LAK on r2SCAN geometries run on In-Ga-Zn oxide (amorphous, 1:3:6 metal atomic ratio), O atom (bonded to 2 Ga and 1 Zn; 3.02 Å from the defect) at an O vacancy holding one H (charge +1; as H on metal; the missing O was bonded to 4 Zn; nearest metals Zn at 2.0 Å, Zn at 2.0 Å, Zn at 2.9 Å, Zn at 2.9 Å and Zn at 3.3 Å) (remark: such values missed their lab check; a learned potential made the glass; the sign means little, as η is near 1) finished: ¹⁷O quadrupolar coupling constant C_Q = 4.76 MHz
LAK with a full core hole on r2SCAN geometries run on In-Ga-Zn oxide (amorphous, 1:1:4 metal atomic ratio), O atom (neighbours Zn at 1.92 Å (which has 4 O), Zn at 1.97 Å (4 O), Zn at 2.03 Å (3 O), Zn at 2.04 Å (4 O); 3.44 Å from the defect) at an O vacancy (charge 0; the missing O was bonded to 4 Zn; nearest metals Zn at 1.6 Å, Zn at 1.9 Å, Zn at 1.9 Å, Zn at 3.0 Å and In at 3.6 Å), convolved with a 1 eV broadening function, energies calibrated on the observed peak of ZnO (remark: not checked against measurements; a learned potential made the glass) finished: O K-edge absorption cross section at the 1st of 2 peaks = 1.24 Mb, X-ray absorption cross-section σ at the 2nd of 2 O K-edge peaks = 0.33 Mb
PBEsol on HSE06 geometries run on wurtzite AlN [P63mc], defect pair of calcium replacing aluminum and magnesium replacing aluminum (CaAl–MgAl), charge 0, spin 1, about Cs symmetry, nucleus: Al with 4 N at 1.86 to 1.94 Å, 1.94 Å from the atom with the most spin (remark: the ground state is unsure; the isotropic part lacks core polarization) finished: a_iso(²⁷Al) = -7.31 MHz, ²⁷Al anisotropic hyperfine constant b (A∥ = a + 2b) = 0.35 MHz
LAK on r2SCAN geometries run on low-density amorphous structure of InGaZnO4 at 5.24 grams per cubic centimetre, Ga atom (neighbours O at 1.82, 1.84, 1.84 and 1.87 Å; nearest metal Ga at 3.08 Å; 4.58 Å from the defect) at an O vacancy holding one H (charge 0; as H on metal; the missing O was bonded to 1 In, 1 Ga and 1 Zn; nearest metals In at 1.5 Å, Ga at 1.8 Å, Zn at 2.2 Å, Zn at 3.4 Å and Zn at 3.5 Å) (remark: a learned potential made the glass; this form is never the stable one in HSE06) finished: local s spin magnetization inside the PAW sphere = 0.004 electrons, on-site p spin magnetisation within the PAW radius = 0.005 electrons, n_d↑ − n_d↓ in the atom's PAW sphere = 0.001 electrons
r2SCAN molecular dynamics run on chlorinated rutile TiO2(110), with 2.6 terminal Cl and 2.6 bridging Cl per nm², recoil ejection of TiCl from the surface, 1.15 nm² cell, 0 K, one simulation of a 23.34 eV kick along the outward normal to the whole TiCl unit, which is anchored by 5 Ti-O bonds and whose Ti sits 2.21 Å below the top atom finished: local moment μ(TiCl) (within atomic spheres, t = 7.38 fs) = 0.00 Bohr magnetons, local moment μ(TiCl) (within atomic spheres, t = 14.93 fs) = 0.00 Bohr magnetons, local moment μ(TiCl) (within atomic spheres, t = 22.81 fs) = 0.00 Bohr magnetons, local moment μ(TiCl) (within atomic spheres, t = 31.3 fs) = 1.04 Bohr magnetons, local moment μ(TiCl) (within atomic spheres, t = 42.47 fs) = 1.21 Bohr magnetons, local moment μ(TiCl) (within atomic spheres, t = 56.11 fs) = 1.52 Bohr magnetons
LAK on r2SCAN geometries run on amorphous In-Zn oxide (In:Zn = 5:1), O atom (bonded to 3 In and 1 Zn; 3.44 Å from the defect) at interstitial H (charge +1; as a hydroxyl; nearest metals In at 2.6 Å, In at 2.7 Å, In at 2.8 Å, In at 2.9 Å and In at 3.0 Å) (remark: such values missed their lab check; a learned potential made the glass) finished: ¹⁷O quadrupolar coupling constant C_Q = 2.83 MHz
r2SCAN meta-GGA run on Al segregated to a substitutional site at the Σ5 (310)[001] STGB in fcc Cu, 0.20 nm² of GB area per Al atom, stretched perpendicular to the GB plane at 0 K, in-plane lattice parameters fixed, bicrystal of 40 sites, 3.6 Å minimum width, GBs 12 Å apart, strain measured from the undoped bicrystal length, tension taken as positive finished: tensile stress at 18% strain = 18.5 GPa, tensile stress at 19.5% strain = 19.1 GPa, tensile stress at 20.25% strain = 19.2 GPa
rev-vdW-DF2 run on reaction Ni(iPr-amd)2* → Ni(iPr-amd)* + iPr-amd* on Ni/Si-terminated NiSi(111) precovered with 3.9 CH3 per nm², 1.54 nm² cell, iPr-amd: N,N'-diisopropylacetamidinate (remark: the surface itself rearranges; the layer rearranges into a higher form than its reference, and a lower one may exist; a lower path may have been missed) finished: TS Ni···N distance (bond cleavage) = 2.58 Å, magnitude of the imaginary frequency at the transition state in the rigid-slab approximation = 57 cm-1, Bader charge on the adsorbate in the transition state (net) = -1.43 e, zero-point vibrational energy correction to the forward reaction barrier = 0.09 eV
HSE06 hybrid DFT run on diamond cubic Si, defect pair of a substitutional indium atom and a substitutional tellurium atom (InSi–TeSi), charge 0, spin 1/2, about C3v symmetry, nucleus: In with 3 Si at 2.50 Å and 1 Te at 2.85 Å, part of the defect, 4.35 Å from the atom with the most spin (remark: the cell is far too small for this state; the isotropic part lacks core polarization) finished: isotropic part of the ¹¹⁵In hyperfine interaction = 38.1 MHz, anisotropic ¹¹⁵In hyperfine interaction constant b (A∥ = a + 2b) = 3.94 MHz
r2SCAN ΔSCF run on monoclinic ZrO2, defect pair of hafnium replacing zirconium and silicon replacing zirconium (HfZr–SiZr), charge 0, atom: Hf with 7 O at 2.04 to 2.27 Å, part of the defect (remark: such values missed their lab check, which had only other elements; the frozen core may make Hf's shifts 10 to 20% too large) finished: Hf 4f BE shift referenced to the hafnium-on-zirconium defect with charge 0 = -0.07 eV, initial-state component of the Hf 4f XPS chemical shift, referenced to hafnium substituting for zirconium in the 0 charge state = -0.08 eV, Hf 4f XPS shift due to final-state effects (referenced to hafnium substituting for zirconium in the 0 charge state) = 0.01 eV
rev-vdW-DF2 run on C2H5 adsorbed on Al/Cu-terminated η2-CuAl(001) (axes b < c < a) (remark: this method missed its lab check) finished: formation energy relative to CH4(g) and H2(g) = 0.63 eV
r2SCAN on HSE06 geometries run on HfZrO4 [Pc], Ga on Hf's site next to Si on Hf's site, polar orthorhombic phase, Hf and Zr in alternate (001) planes, charge 0, spin 1/2, about C1 symmetry, nucleus: Zr with 7 O at 2.01 to 2.39 Å, 2.39 Å from the atom with the most spin (remark: a lower, rearranged state exists) finished: quadrupole interaction constant eQV_zz/h for zirconium-91 = -54.6 MHz, ∫(ρ↑ − ρ↓) dV over the atom's Voronoi cell = -0.004 electrons
r2SCAN+rVV10//rev-vdW-DF2 run on H* on Ru(0001) with 4.9 pre-adsorbed C2H5* per nm², cell cross-section 1.02 nm^2 (remark: the same calculation in rev-vdW-DF2 missed its lab check on clean surfaces; the layer has a lower arrangement that the search missed; the search may have missed a lower arrangement of the layer) finished: formation energy with H2(g) as the reference state = -0.60 eV, adsorption energy relative to that on the clean surface (positive = destabilized) = 0.13 eV
r2SCAN+rVV10 run on initially clean α-Al2O3(1-102) after 1:2 replacement of oxygen by fluorine (0.8 O nm⁻² replaced), reaction O(surface) + F2(g) → 2 F(surface) + 1/2 O2(g), 1.22 nm^2 surface supercell (remark: not checked against measurements) finished: mean energy of reaction for building up this coverage from zero = -5.33 eV
TASK run on silicon vacancy near the interface between SiO2 and Si0.5Ge0.5(001) strained to the Si lattice, d_int = 7.9 Å in Si0.5Ge0.5 (interface #1), 1NN shell: 2 Ge, 2 Si (remark: one site in one model; the same calculation in HSE06 missed its lab check) finished: (0/-1) charge transition level above the VBM of Si0.5Ge0.5 = 0.16 eV, (-1/-2) charge transition level above the VBM of Si0.5Ge0.5 = 0.37 eV
rev-vdW-DF2 run on splitting of surface-bound CH3OH into surface-bound CH2OH and one hydrogen adatom on rhodium (211) precovered with methylcyclopentadienyl at an areal density of 1.7 nm⁻², cell cross-section 1.78 nm^2 (remark: this method missed its lab check on clean surfaces' barriers; the layer has a lower arrangement that the search missed; the clean surface's cell may differ in width) finished: E_TS(covered) − E_TS(clean), both relative to the gas phase = 0.10 eV